Q: What does r²SCAN give for YAg<sub>4</sub>In [F-43m, cubic]?
A: The d<sub>NN</sub>(Ag–Ag) is 2.77 angstrom, the shortest Ag–In bond length is 3.25 angstrom and the shortest Y–Ag bond length is 3.25 angstrom.

Task: estimate the r²SCAN result for Li<sub>2</sub>PdRh<sub>2</sub>O<sub>6</sub> [C2/m, monoclinic].
Answer: shortest Pd–O bond length 2.01 angstrom, shortest Rh–O bond length 2.02 angstrom and shortest Li–O bond length 2.15 angstrom